Simulation summary

Within r2SCAN, substitutional Si on the C site at the C-core 90° Shockley partial in cubic C1 Si1 in F-43m (Burgers vector 1/6⟨112⟩, line along ⟨110⟩, glide plane (111), core structure: glide set, with the double-period reconstruction, one defect per 12.3 Å of line) (remark: this method missed its lab check in Si) is found to have an Eb to the dislocation (q = 0, Eb > 0 attractive) of 3.10 eV and an Eb to the dislocation (q = +1, Eb > 0 attractive) of 3.46 eV.
Helium interstitial at the Lomer edge dislocation in cubic Si in Fd-3m (Burgers vector 1/2⟨110⟩, line along ⟨110⟩, glide plane (001), core structure: 5/7 ring, one defect per 15.4 Å of line) was studied in dielectric-dependent r²SCAN hybrid on r²SCAN geometries (remark: the same calculation in r2SCAN missed its lab check; the crystal between the cell's cores is strongly sheared), where its Eb to the dislocation (q = 0, Eb > 0 attractive) equals 0.69 eV.
Within r2SCAN, H_i at the As-terminated core of the Lomer dislocation in cubic As1 Ga1 in F-43m (Burgers vector 1/2⟨110⟩, line along ⟨110⟩, glide plane (001), core structure: 5/7 ring, one defect per 16.0 Å of line) (remark: this method missed its lab check in Si; may be much too strong, as the cell's other dislocations add to the shear; includes the potential of a charged line, which depends on the cell; the crystal between the cell's cores is strongly sheared) is found to have an Eb to the dislocation (q = +1, Eb > 0 attractive) of 0.37 eV and an Eb to the dislocation (q = -1, Eb > 0 attractive) of 1.43 eV.